Computed values

| formula | system | functional | remark | log10 of the uptake rate ratio of Mo(110) to SiOCH at 250 °C | log10 of the uptake rate ratio of Mo(110) to SiOCH at 350 °C |
|---|---|---|---|---|---|
| bare Mo(110) vs. methylated a-SiO₂ as a SiOCH model (2.8 nm⁻² Si-CH₃, 1.4 nm⁻² OH) | initial uptake of bis(ethylcyclopentadienyl)ruthenium after the inhibitor butanal (100 Pa; a full layer wherever it stays), at 10 Pa precursor | transition-state theory on optB88-vdW//r²SCAN+rVV10 (no better than guessing on published processes) | r2SCAN+rVV10 missed its lab check on sticking probabilities; first steps on ideal surfaces, not a film's selectivity; one patch of a glass that a learned potential made; the slab may have a lower form; this approach missed its lab check on selectivity; uptake on Mo(110) may be too high; uptake on SiOCH may be too high | -11.9 | -10.8 |